Computed values

clean Cu(111) surface, reaction [C5H4N]* + Hf(NEtMe)4 → NEtMe* + [C5H4N]Hf(NEtMe)3* (Hf(NEtMe)4 = tetrakis(ethylmethylamido)hafnium) at a full inhibitor layer of pyridine (bound by pyridine → C5H4N* + ½ H2; 4.7 per nm²), 1.48 nm² cell, gas at 10 Pa by transition-state theory on r2SCAN+rVV10 (remark: not checked against measurements; a surface atom is drawn up, over an unknown barrier; from a constrained structure, not a true saddle; with estimated vibrations) -> log10 of the prefactor of the reaction from the adsorbed state in s⁻¹ (250 °C) 12.4, log10 of the rate constant of the reaction from the adsorbed state in s⁻¹ (250 °C) -24.6
gaseous WO2(OEt)2, name: diethoxodioxotungsten by ωB97M-V without VV10//ωB97X-D3(BJ) (remark: not checked against measurements) -> mean static electronic polarizability 15.4 Å³
Si(110)-H surface (one H on each top Si atom) at an adsorbed HF coverage of 0.8 per nm², reaction HF(g) → HF(surface, split or whole), 1.25 nm² cell by r2SCAN+rVV10 (remark: this method missed its lab check on metals; a rebuilt layer, which a real surface needn't reach) -> mean reaction energy (from zero up to this coverage) -0.72 eV
tetragonal lead titanate in P4mm, ruthenium substituting for titanium (RuTi), with the pure elements as reservoirs by r2SCAN with HSE06 band edges (remark: not checked against measurements) -> formation energy with Fermi level in mid gap 7.43 eV, most stable charge with Fermi level in mid gap 0.00 e
SiOCN glass (H atomic fraction 11%, model stoichiometry Si₄₀O₄₀N₁₈C₁₀H₁₄), reaction Si-C + H2 → Si-H + H-C of one molecule with one Si-C bond, at one 1.98 Å bond picked for a low transition state, with the attacked Si bonded to 2 O, 1 N and 1 C, and the leaving C to 2 H and 2 Si at angles of 97°, 109° and 140° to the bond by transition-state theory on r2SCAN+rVV10 (remark: not checked against measurements; the glass is a bond-switching model; other bonds change too; no tunnelling or back reaction) -> log10 of the prefactor in s⁻¹ (including the zero-point term, 25 °C) 11.1, log10 of the rate constant in s⁻¹ (once the molecule is beside the bond, 400 °C) -2.4, log10 of the rate per bond in s⁻¹ (in equilibrium with the gas at 1 bar, 400 °C) -6.4, log10 of the prefactor in s⁻¹ (including the zero-point term, 400 °C) 11.0, log10 of the rate constant in s⁻¹ (once the molecule is beside the bond, 900 °C) 3.1, log10 of the rate per bond in s⁻¹ (in equilibrium with the gas at 1 bar, 900 °C) -0.8
fifth transition state in the aqueous cleavage of the Si-N bond of Si(NH2)F2-NH2 (a cluster model of silicon nitride) by F⁻, 3 further explicit waters, etchant at 1 mol/L, associative path; at this point: H transfer by ωB97M-V/SMD//B3LYP-D4 -> Si-N Wiberg bond order (bond to the leaving group) 0.42, intrinsic atomic orbital charge on the central Si 1.90 e, intrinsic atomic orbital charge on the leaving N -0.75 e
a parallel bilayer of InSe sliding from AbbA BccB to AbbA CaaC stacking, under a vertical pressure of 8 GPa, sites lettered from the bottom, anions in capitals by optB86b-vdW (remark: not checked against measurements) -> lattice constant (fixed at the lone layer's) 4.022 Å, change in the electrostatic potential step (vacuum above minus below) 20.6 mV, switchable 2D polarization (half the magnitude of the change in the vertical dipole per area) 0.091 pC/m, 2D elastic constant C11 of one layer 52.7 N/m, 2D elastic constant C12 of one layer 14.4 N/m
solid Zr(BH4)4, molecular crystal, space group P-43m, 1 formula unit per primitive cell by rev-vdW-DF2 (remark: the crystal has an imaginary mode) -> density 1.283 g/cm³, lattice constant 5.797 Å
gaseous PdCpF, name: (cyclopentadienyl)fluoropalladium by B2GP-PLYP-D3(BJ)//ωB97X-D3(BJ) (remark: a ground state's spin is unsure) -> electronic energy of the singlet relative to the triplet -0.01 eV
aqueous conversion of [SbF3(H2O)2] (roughly square pyramidal, singlet) to [SbF3(H2O)] (seesaw, singlet), balanced by liquid water by PBE0-D3(BJ)/SMD//B3LYP-D4 with no outer waters (remark: not checked against measurements) -> standard Gibbs energy change at 25 °C -6.9 kJ/mol
gaseous ZnEt2(OMe2)⁺, doublet, cation of: (dimethyl ether)diethylzinc by ωB97X-D3(BJ) -> Hirshfeld charge on the Zn atom 0.54 e, least positive Hirshfeld charge on one ethyl ligand -0.04 e, most positive Hirshfeld charge on one ethyl ligand 0.18 e, Hirshfeld charge on the dimethyl ether ligand 0.31 e, Hirshfeld spin population on the Zn atom 0.11, lowest Hirshfeld spin population on one ethyl ligand 0.22
unpassivated a-HfO₂ surface, reaction HfCl4 → HfCl3* + Cl* (dissociative adsorption), 1.19 nm² cell by rev-vdW-DF2//r2SCAN+rVV10 (remark: not checked against measurements; one patch of a glass that a learned potential made) -> reaction energy (from the separated reactants to the product) -2.20 eV, reaction energy (from the separated reactants to the product, at the best site found) -3.26 eV
(102) twinning boundary in the MnP-type phase of NiSi by r2SCAN meta-GGA (remark: not checked against measurements) -> grain boundary energy 0.639 J/m², excess volume per area 0.07 Å
SiHMe3 adsorbed on bare α-quartz SiO2(0001), closed by siloxane bridges, coverage 0.70 per nm², intact by r2SCAN+rVV10 -> shortest nonbonded distance from adsorbate H to surface O 2.57 Å
polar orthorhombic (space group No. 29) HfO₂ co-substituted with Al (12.5% of cation sites) and Ce (6.25% of cation sites) plus compensating O-site vacancies (3.12% of O sites), stress-free, one quasi-random Hf26Al4Ce2O62 cell by HSE06 hybrid DFT (remark: not checked against measurements; the polar phase is strongly distorted; uncertain, as one strain is very soft) -> Hill bulk modulus 144 GPa, Hill shear modulus 74 GPa
N_O defect in a-In-Ga-Zn-O with a cation ratio of In:Ga:Zn = 5:1:6, at an O site originally bonded to Ga at 1.83 Å, Zn at 1.90 Å, In at 2.20 Å by r2SCAN meta-GGA (remark: a learned potential made the glass; not checked against measurements, and a related check on crystals missed; one site in one model) -> transition level above valence band (+1/-1) 1.02 eV
β-Si₃N₄(0001) with 6.0 NH₂/nm² and 6.0 NH/nm², band of the N-N stretch of NH2 bonded to N (mixed with the skeletal bend at Mo bonded to four F and two N; one mode per cell) at the reacting site after the step N-MoF5* + N2H4 → N-MoF4(NHNH2)* + HF (earlier: MoF6 binds at N-H and loses F as HF; one surface proton had also moved), 1.5 nm² cell by DFT (PBEsol) (remark: the product may have lower forms) -> mean length of the stretching bonds 1.371 Å
electron-induced dipolar dissociation of gaseous SnO₂ into O⁻ and SnO⁺ by ωB97M-V//ωB97X-D3(BJ) (remark: not checked against measurements; unsure, as CCSD(T) disagrees) -> thermochemical threshold energy at 0 K 10.25 eV
Mg-Ti co-doped wurtzite GaN with 4.17% Mg and 4.17% Ti on the cation sites, stress-free, one quasi-random Ga44Mg2Ti2N48 cell by r2SCAN+rVV10 -> effective coordination number of Ga 4.0, mean bond length of Ga 1.945 Å, effective coordination number of Mg 4.0, mean bond length of Mg 2.040 Å, effective coordination number of Ti 4.0, mean bond length of Ti 1.926 Å
BAs (boron arsenide) in F4̄3m, undissociated screw dislocation, Burgers vector 1/2⟨110⟩, line along ⟨110⟩, lowest core structure found, dipole array with cores 17 Å apart by r2SCAN meta-GGA (remark: not checked against measurements) -> prelogarithmic elastic factor 0.751 eV/Å, excess volume per unit length 3.0 Å³/Å
V_O near the a-Al₂O₃/a-SiO₂ interface, 5.2 Å into the amorphous Al2O3 from interface 1, at a site bonded to 4 Al by HISS (remark: one site in one model; a metastable level in HSE06; a nearby site is lower; a lower state of another sort isn't counted; includes a wider rearrangement of the stack; not converged with the cell's size; a lower structure may be missing; the same calculation in HSE06 missed its lab check) -> transition level above valence band of amorphous Al2O3 (+2/+1) 5.47 eV
O-deficient, Al-doped monoclinic HfO₂ (P21/c), 6.25% of cation sites holding Al and 1.56% of O sites empty for charge neutrality, clamped to the polar phase's (111) plane at +1% biaxial strain, in its own lowest orientation, one quasi-random Hf30Al2O63 cell by r2SCAN meta-GGA (remark: not checked against measurements; the monoclinic phase is strongly distorted) -> shortest edge of the pseudocubic cell 5.039 Å, middle edge of the pseudocubic cell 5.173 Å, longest edge of the pseudocubic cell 5.431 Å
initially unpassivated, dimerized diamond (100) in the symmetric (2×1) structure, after adsorbing 2.0 hydrogen atoms per nm², reaction H(g) → H(surface), 1.01 nm² cell by rev-vdW-DF2//r2SCAN+rVV10 (remark: r2SCAN+rVV10 missed its lab check on metals; r2SCAN+rVV10's magnetism here may be an artefact) -> mean reaction energy (from zero up to this coverage) -4.39 eV
RuO₄(ads) → RuO₃(ads) + O(ads) on Ru(101̄5) at an O precoverage of 8.9 nm⁻², 1.35 nm² cell by optB88-vdW//rev-vdW-DF2 (remark: the same calculation in rev-vdW-DF2 missed its lab check on clean surfaces' barriers; the layer rearranges into a higher form than its reference, and a lower one may exist; the barrier may be too high, as the path starts above the reactants' lowest state; the search may have missed a lower arrangement of the layer; the saddle is mainly another motion than the bond's breaking) -> activation barrier from the adsorbed reactant 0.68 eV